crystal & symmetry & functional & result \\
\hline
NbHfGe2 & P4/mmm & r²SCAN & θD from the mean sound velocity 323.2 K \\
Ag3Ni & P-6m2 & PBEsol & θD from the mean sound velocity 280.2 K; spin polarisation in the vicinity of the Fermi level -28.87 % \\